Computed values

Calculations on monoclinic Cd3Zn3Se2Te4 in #8 with MACE-MPA-0 (machine-learned potential) yield an E_f of -0.5 eV per atom.
Calculations on orthorhombic MoPtNi2 in #25 with WC (remark: doubtful: it includes the strain energy of another functional's geometry) yield an E_f of -0.2 eV per atom.
Calculations on tetragonal NbNi2Si2 in #127 with r²SCAN yield an E_f of -0.5 eV per atom.
With GGA-PBEsol, we obtain for hexagonal Mg2InN in #194 an E_f of -0.5 eV per atom.
Calculations on orthorhombic HfTi2N in #65 with r²SCAN yield an E_f of -1.1 eV per atom.
With SevenNet-0 (machine-learned potential), we obtain for tetragonal TiPtAl5 in #123 an E_f of -0.6 eV per atom.
With r²SCAN, we obtain for tetragonal Ga2AsBi in #122 an E_f of -0.2 eV per atom.
Calculations on GdYO2F2 in C2/m with GGA-PBEsol yield an E_f of -3.9 eV per atom.
With r²SCAN, we obtain for NbHf3C4 in Pmmm an E_f of -1.0 eV per atom.
With WC, we obtain for monoclinic BeZnTeS in #8 (remark: doubtful: it includes the strain energy of another functional's geometry) an E_f of -0.6 eV per atom.
With vdW-DF2, we obtain for monoclinic BaGeAs2O8 in #12 an E_f of -1.8 eV per atom.
Calculations on Sn2SiGe3 in P3m1 with PET-MAD-S 1.6 (machine-learned potential) yield an E_f of 0.1 eV per atom.
With r²SCAN, we obtain for monoclinic K2Ag2ZrSe4 in #12 an E_f of -1.1 eV per atom.
With r²SCAN+rVV10, we obtain for tetragonal Li4Pd4Ge in #139 an E_f of -0.4 eV per atom.
With GGA-PBEsol, we obtain for cubic Be3HgS4 in #215 an E_f of -0.8 eV per atom.
Calculations on tetragonal HfTe4 in #124 with r²SCAN yield an E_f of -0.6 eV per atom.
Calculations on CsPS2 in R-3m with HSE yield an E_f of -0.2 eV per atom.
With r²SCAN+SOC, we obtain for ZrNb3C2P2 in P3m1 (remark: doubtful: it includes the strain energy of another functional's geometry) an E_f of -1.0 eV per atom.
Calculations on Au2ZnSiTe4 in I-4 with r²SCAN yield an E_f of -0.2 eV per atom.
Calculations on hexagonal K2TiH6 in #189 with PET-OMat-S+D3(BJ) (machine-learned potential) yield an E_f of -0.3 eV per atom.
With HSE, we obtain for rhombohedral CrRu2In in #166 (remark: not the ground state; doubtful) an E_f of 0.1 eV per atom.
Calculations on anticotunnite lithium sulfide with HSE yield an E_f of -1.4 eV per atom. In the lab, Li2S (Fm-3m) shows a formation enthalpy of -106.7 kcal/mol (298 K).
Calculations on cubic TiMo3 in #225 with r²SCAN+rVV10 yield an E_f of -0.1 eV per atom.
With r²SCAN, we obtain for orthorhombic HfCuIn in #71 an E_f of -0.1 eV per atom.
Calculations on cubic YZr3N4 in #221 with HSE (remark: doubtful: it includes the strain energy of another functional's geometry) yield an E_f of -1.8 eV per atom.
Calculations on hexagonal Zr2PtPdGe2 in #187 with PET-OMAD-S (machine-learned potential) yield an E_f of -0.9 eV per atom.
With HSE, we obtain for LaPdSn in P-6m2 an E_f of -1.1 eV per atom.
With optB86b-vdW, we obtain for Cu2In2SO3 in Cm (remark: doubtful: it includes the strain energy of another functional's geometry) an E_f of -1.0 eV per atom.
Calculations on Y6Al2N in Fm-3m with SCAN+rVV10 yield an E_f of -0.7 eV per atom.
Calculations on rhombohedral Hf2TiSe6 in #148 with r²SCAN+rVV10 (remark: doubtful: it includes the strain energy of another functional's geometry) yield an E_f of -1.5 eV per atom.
Calculations on rhombohedral RbK2ScCl6 in #148 with DFT-LDA (remark: doubtful: it includes the strain energy of another functional's geometry) yield an E_f of -2.2 eV per atom.
With PET-OMat-S+D3(BJ) (machine-learned potential), we obtain for In3Ga2Al2As7 in R3m an E_f of -0.2 eV per atom.